Simulation summary

Formula  Space group  Case  Method  Result
YSc3In3N7  I4mm, No. 107  +3.6% shear strain between [110] and [001]  PBE  average distance from each atom to its closest neighbor 2.273 Å; smallest first-neighbour distance of indium 2.313 Å; d_max from In to its first coordination shell 2.367 Å
antifluorite magnesium germanide  -  on the lattice of Mg2Si  r2SCAN  average distance from each atom to its closest neighbor 2.744 Å; Ge-site bond length averaged over the 8 nearest neighbours 2.744 Å
RuCoSn2  P21, No. 4  +1% biaxial strain in the (010) plane, other dimensions held  PBE  average distance from each atom to its closest neighbor 2.653 Å; smallest first-neighbour distance of ruthenium 2.666 Å; d_max from Ru to its first coordination shell 3.227 Å
MnFeTe2  P-3m1, No. 164  +1% uniaxial strain along [0001], other dimensions held  PBE  average distance from each atom to its closest neighbor 2.678 Å; smallest first-neighbour distance of tellurium 2.675 Å; d_max from Te to its first coordination shell 2.819 Å
TlGaBi2  P4/mmm, No. 123  on the lattice of TlInBi2  PBE  average distance from each atom to its closest neighbor 3.467 Å; Ga-site bond length averaged over the 12 nearest neighbours 3.538 Å
zirconium germanate  I41/a, No. 88  +2.25% uniaxial strain along [001], other dimensions held  PBEsol  average distance from each atom to its closest neighbor 1.844 Å; smallest first-neighbour distance of oxygen 1.786 Å; d_max from O to its first coordination shell 1.786 Å
lithium bismuthate  R-3c, No. 167  on the lattice of LiNbO3  PBE  average distance from each atom to its closest neighbor 1.846 Å; Bi-site bond length averaged over the 6 nearest neighbours 2.065 Å
WTiO4  Cmmm, No. 65  +2.4% shear strain between [100] and [001]  PBE  average distance from each atom to its closest neighbor 1.987 Å; smallest first-neighbour distance of oxygen 1.969 Å; d_max from O to its first coordination shell 2.030 Å
Sn4S5Se3  R3m  +1.6% biaxial strain in the (0001) plane, other dimensions held  LDA  average distance from each atom to its closest neighbor 2.604 Å; smallest first-neighbour distance of sulfur 2.564 Å; d_max from S to its first coordination shell 2.599 Å
cadmium chloride  -  two-dimensional crystal  PBEsol  average distance from each atom to its closest neighbor 2.623 Å; separation of the outermost nuclei along the surface normal 2.868 Å; lattice parameter along the a axis 3.805 Å; Cl-site bond length averaged over the 3 nearest neighbours 2.623 Å
MgPbO2  -  two-dimensional crystal, +1.5% biaxial strain in its plane  PBEsol  average distance from each atom to its closest neighbor 2.104 Å; separation of the outermost nuclei along the surface normal 1.496 Å; smallest first-neighbour distance of oxygen 2.031 Å; d_max from O to its first coordination shell 2.031 Å
ordered Hf0.5Ti0.5N  Pmmn, No. 59  +1.5% biaxial strain in the (001) plane, other dimensions held  PBE  average distance from each atom to its closest neighbor 2.191 Å; smallest first-neighbour distance of hafnium 2.202 Å; d_max from Hf to its first coordination shell 2.273 Å